DFT results

Compound, Case, Functional, Remark, "Al 2p3/2 core ionization energy (relative to the vacuum level of the surface with no adsorbate, calibrated using one experimental peak) [eV]"
pristine am-Al2O3 surface, "surface Al atom (bonded to 4 O; 2.4 Å below the adsorbate-free surface's top heavy atom) beside reacted ZnEt2 (split into C2H5Zn (on O) and C2H5 (on Al)), coverage 0.90 per nm²", PBEsol ΔSCF on r2SCAN+rVV10 geometries, "its lab check passed, but had no case like this; one small patch, and a learned potential made the glass; its calibration, in a metal, may not carry over; other products may be lower", 80.11